First-principles data

Formula; Functional; Remark; Result
an adatom of Ni on free-standing monolayer 1T-HfSe2; HSE06; such sites, shapes and spins missed their lab check; "perpendicular height of the Ni atom above the sheet's outermost atomic plane for q = +1 0.48 Å; net Bader charge of Ni in the +1 charge state 0.38 e; M_tot (spin only, q = 0) 0.0 Bohr magnetons; separation between the Ni atom and its closest neighbour, Se, for q = 0 2.29 Å; perpendicular height of the Ni atom above the sheet's outermost atomic plane for q = 0 0.18 Å; net Bader charge of Ni in the 0 charge state -0.04 e"
an adatom of Ni on free-standing monolayer 2H-MoTe2; HSE06; "the same atoms are lower as another defect; such sites, shapes and spins missed their lab check"; "perpendicular height of the Ni atom above the sheet's outermost atomic plane for q = 0 0.97 Å; net Bader charge of Ni in the 0 charge state -0.09 e"